Simulation summary

transition-state theory on rev-vdW-DF2//r2SCAN+rVV10 run on amorphous Si2N2O with 1.7 NH2, 3.4 OH and 3.4 NH per nm², etch step (*NH)2(*O)Si(OH) + HF(g) + NH3(g) → (*NH)(*O)SiF(OH) + *NH2 + NH3(g) (HF breaking the Si-N back bond, with NH3 as the proton's relay), at the Si that starts bonded to O at 1.62, O at 1.66, N at 1.70 and N at 1.73 Å, whose 1.73 Å bond breaks, 1.18 nm² cell (remark: r2SCAN+rVV10 missed its lab check on barriers; a higher saddle may lie on the way; a proton is already shared or passed in the adsorbed state; its edge-sharing tetrahedra may be unusually reactive; one patch of a glass that a learned potential made; one site of one small amorphous model; the surface is metastable, as it has a lower form) finished: log₁₀[k(25 °C)/s⁻¹] for reaction from the adsorbed complex = -7.8, log₁₀[k(250 °C)/s⁻¹] for reaction from the adsorbed complex = 1.1, log₁₀[k(600 °C)/s⁻¹] for reaction from the adsorbed complex = 5.9
harmonic transition-state theory on r2SCAN+rVV10//rev-vdW-DF2 run on the reaction SiH3N(CH3)2* → SiH2N(CH3)2* + H* on Si-terminated NiSi2(111) precovered with 1.7 PF3 per nm², 1.15 nm² cell (remark: the same calculation in rev-vdW-DF2 missed its lab check on clean surfaces' barriers; the barrier may be too high, as the path starts above the reactants' lowest state; the saddle has no imaginary mode on a rigid slab; any barrier to entering the layer is left out; may be too fast, as any rise to the separated fragments isn't counted) finished: decadic logarithm of the reactive sticking coefficient at 300 °C in the absence of blocking by the layer = 0.0
G₀W₀@r2SCAN + r2SCAN relaxation energies run on Dy2O3 (Ia-3), interstitial Ti (remark: a lower state may be missing; less sure for a partly filled d or f shell; an unsure finite-size correction; the host's gap may be too narrow; not converged with the cell's size; not checked against measurements) finished: (3+/4+) thermodynamic transition level above the valence band edge = 2.68 eV
rev-vdW-DF2 run on β-Si3N4(0001) with 6.0 NH2/nm² and 6.0 NH/nm², band of the bend of NH bonded to two Si (the higher in wavenumber of 2 such; 3 modes per cell) at the reacting site after the step N-H* + SiHCl3 → N-SiHCl2* + HCl, 1.5 nm² surface cell (remark: such values missed their lab check in r2SCAN+rVV10; the product may have lower forms) finished: intensity-weighted average harmonic wavenumber = 1173 1/cm
HSE06 on r2SCAN geometries run on non-crystalline Ga-Zn oxide of metal composition Ga:Zn = 5:1, Ga atom (neighbours O at 1.83, 1.87, 1.90 and 1.99 Å; nearest metal Ga at 2.92 Å; 2.13 Å from the defect) at an O vacancy (charge +1; the missing O was bonded to 3 Ga; nearest metals Ga at 1.9 Å, Ga at 2.1 Å, Ga at 2.9 Å, Ga at 3.0 Å and Zn at 3.5 Å) (remark: a learned potential made the glass; this form is never the stable one in HSE06) finished: Ns↑ − Ns↓ in the atom's PAW sphere = 0.013 electrons, atomic p spin population (PAW sphere) = 0.021 electrons, d-orbital spin population in the atom's PAW sphere = 0.009 electrons
PBEsol on HSE06 geometries run on β-Ga2O3 (C2/m), C on O's site next to Si on Ga's site, charge 0, spin 1/2, on the Ga site with 4 O at a mean 1.84 Å and the O site with 3 Ga at a mean 1.87 Å, about C1 symmetry, nucleus: Ga with 1 C at 1.94 Å and 5 O at 1.98 to 2.20 Å, 1.94 Å from the atom with the most spin finished: ⁶⁹Ga quadrupolar coupling constant CQ = -49.0 MHz, spin-up minus spin-down electron count in the atom's Voronoi cell = 0.004 electrons
HSE06 ΔSCF on r2SCAN+rVV10 geometries run on fluorinated monoclinic HfO2(-111), with 18.3 F per nm², N atom (bonded to 2 C and Hf, and to Hf of the surface) of intact adsorbed HfCp(NMe2)3, coverage 0.76 per nm² (remark: not checked against measurements; the surface is metastable, as it has a lower form; a bond of the surface opens) finished: N 1s core-level shift (CLS) vs. N bonded to 2 C and Hf in gas-phase CpHf(NMe2)3, averaged over 3 such atoms = 3.08 eV
CCSD(T)//ωB97X-D3(BJ) run on the gas-phase dissociation GaBr3(NHMe2) → GaBr2(NHMe2) + Br (remark: not checked against measurements) finished: bond strength (BDE, 0 K) = 3.92 eV